Computed values

1. α-cristobalite SiO2(101) with 4.9 single silanols per nm², adsorbed product of the step O-HfBr3* + H2O → O-HfBr2(OH)* + HBr (earlier: HfBr4 binds at O-H and loses Br as HBr), coverage 0.61 per nm²: r2SCAN on r2SCAN+rVV10 geometries (remark: the product may have lower forms) change in the vacuum energy level from the adsorbate-free to the adsorbate-covered surface 0.54 eV